Computed values

With HISS, we obtain for the (11-20) surface of AcScTeO6 (space group P312) (8.0 Å film) a computed smallest direct gap of 4.697 eV.

Calculations on a Hg-for-In substitution (Hg_In) (site 1 of 2) in In2 N4 Sc1 Y1 (space group P4mm) (1 of 8 replaced) with r2SCAN meta-GGA (remark: doubtful: the moment doesn't fit the electron count, so bands are partly filled on this k-mesh) yield a net spin moment of the cell of 0.875 μB and a largest spin moment on one atom of 0.169 μB.

Calculations on an atomically thin sheet of Pb5 Se6 Sn1 (space group Amm2) (2-layer stack) with DFT-LDA (remark: doubtful) yield an electron affinity of 3.5 eV.

With DFT (PBEsol), we obtain for the (11-20) surface of Ca2Au2PSb (space group P3m1) (6.7 Å film) an ionization energy of 4.4 eV.